DFT results

* Nb-W-Mo compound Nb3W2Mo4 in P-3m1, (10-10) facet, 15.5 Å film: HSE06 calculated VBM–CBM gap 0.00 eV
* Cr-Ru compound CrRu3 in P63/mmc, (0001) facet, 4.2 Å film: r2SCAN density of states within about 0.2 eV of the Fermi energy 1.123 states/eV per atom
* Mg-Zn-Bi compound MgZnBi, free-standing 2D crystal: r2SCAN a 4.743 Å, thickness d from the bottommost to the topmost atom 4.657 Å
* Ru2Ni6Si3Ge in Pm: PBEsol cell volume per atom 11.6 Å^3/atom
* angelellite (Fe4As2O11): HSE06 (remark: not the ground state) magnetic moment per atom 1.18 Bohr magnetons per atom
* Nb-Ru compound Nb2Ru, slab model of the (001) surface, about 10 Å thick, with Al for the outermost Nb: HSE06 calculated VBM–CBM gap 0.00 eV
* Sn2InSbSe5 in P21, tin-site thallium (Tl_{Sn}) (2-fold site), 1 in 8: r2SCAN+rVV10 calculated largest Eg near the Fermi energy 0.919 eV, calculated E_LUMO − E_HOMO 0.000 eV
* CsRbV2N4 in F-43m: vdW-DF-cx average electron effective mass 0.21 mₑ
* MoTlOCl4 in C2, free-standing 2D crystal, 2 layers: r2SCAN+rVV10 average nearest-neighbor distance 2.285 Å, thickness d from the bottommost to the topmost atom 8.953 Å, average interlayer spacing 5.604 Å
* In3BiTe4 in I4/mmm: PBEsol density of states within about 0.4 eV of the Fermi energy 0.468 states/eV per atom
* Ta2CuS4 (tantalum copper sulfide) in P3m1, sulfur-site nitrogen (N_{S}) (site 4 of 4), 1 in 16: LDA density of states within about 0.4 eV of the Fermi energy 0.399 states/eV per atom
* LaPd2GeSb in P4/nmm, (1 1 0) facet, 4.5 Å film: PBEsol specific surface energy 1.10 J/m²
* NbTe3 (niobium telluride) in Cmcm, free-standing 2D crystal, 2 layers: rev-vdW-DF2 calculated VBM–CBM gap 0.00 eV
* Ca-Mg-Cu compound CaMg3Cu3 in P63/m, (0001) facet, 4.2 Å film: HSE06 (remark: doubtful) density of states within about 0.2 eV of the Fermi energy 0.375 states/eV per atom
* Mg-Y-Cu compound Mg3Y2Cu2 in Cmmm: r2SCAN+rVV10 formation energy per atom -0.16 eV atom⁻¹
* InAlBSb3 in Imm2, neutral In vacancy, 30-atom cell: optB88-vdW density of states within about 0.4 eV of the Fermi energy 0.206 states/eV per atom
* CaRuPb2O6 (calcium ruthenium lead oxide) in P21/c, neutral vacant oxygen site (Va_{O}) (site 1 of 3), 40-atom cell: PBEsol maximum change in position of a host atom 0.413 Å
* SrIn2N2 (strontium indium nitride) in P63/mmc, (11-20) facet, 3.5 Å film: PBEsol ionisation energy 3.10 eV
* Sn3Si13 (tin silicide) in Cm, neutral vacant tin site (Va_{Sn}) (site 1 of 3), 32-atom cell, Si-rich: r2SCAN (remark: doubtful) ΔEf 3.02 eV
* Sc3PdAl3Si2 (scandium palladium aluminum silicide) in P31m, silicon-site arsenic (As_{Si}), 1 in 6: r2SCAN substitutional energy -0.38 eV
* Ta2NbRu3GeSi2 in Amm2: PBEsol (remark: doubtful: the cell and its end members may not have kept one structure) formation energy referenced to the P-62m phases of Ta3Ru3GeSi2 and Nb3Ru3GeSi2 -1.278 meV per atom
* Ti-Co-Pt compound TiCo2Pt in P4/mmm, neutral cobalt-on-platinum antisite (Co_{Pt}), 32-atom cell, from the pure elements: LDA (remark: doubtful: it includes the strain energy of another functional's geometry) ΔEf 1.43 eV
* HfTa2WSi2 (hafnium tantalum tungsten silicide) in Fmm2, neutral silicon-on-tantalum antisite (Si_{Ta}), 36-atom cell: HSE06 density of states within about 0.4 eV of the Fermi energy 0.434 states/eV per atom
* Co-Pt compound CoPt in R3m, (11-20) facet, 4.0 Å film: BEEF-vdW workfunction 5.06 eV
* Pd-Au-Zn compound Pd8AuZn2 in C2/m: r2SCAN+SOC density of states within about 0.4 eV of the Fermi energy 0.774 states/eV per atom
* Ti-Ni compound Ti2Ni in Fd-3m, nickel-site platinum (Pt_{Ni}), 1 in 8: HSE06 (remark: doubtful: it includes the strain energy of another functional's geometry) substitutional energy -1.75 eV
* Cd5ZnSe4Te2 in P3m1: MS-B86bl calculated largest Eg near the Fermi energy 0.238 eV, calculated E_LUMO − E_HOMO 0.238 eV
* PbI2 (lead iodide) in P3m1: HSE12 calculated Eg (direct) 3.187 eV; vs experimental value: PbI2 (P-3m1): band gap = 2.3 eV
* Cr2Ti3CN4 in R3m, titanium-site vanadium (site 3 of 3), 1 in 12: r2SCAN (remark: doubtful) density of states within about 0.4 eV of the Fermi energy 0.332 states/eV per atom, spin polarization around the Fermi energy -6.10 %, total spin moment ms of the cell 18.3 μ_B, largest on-site spin moment 2.456 μ_B
* Y-Au-Ag compound Y4AuAg3 in P4/mmm: rVV10 density of states within about 0.4 eV of the Fermi energy 0.814 states/eV per atom
* Pd-In compound Pd2In3, slab model of the (100) surface, about 11 Å thick, with Sn for the outermost In: PBEsol workfunction 4.55 eV
* CoC4N2H8O4 in C2/m, sheet, 2 layers: PBEsol+DMFT calculated VBM–CBM gap 2.00 eV